Calculations on a nanosheet of ScPS4 (scandium thiophosphate) in P-1, No. 2 (2 layers) with HISS yield a valence band maximum below the vacuum level of 7.55 eV.

With TASK, we obtain for a ThTlTe2Br(100) slab in P2_1/m, No. 11 (9.1 Å film) a valence band maximum below the vacuum level of 6.20 eV.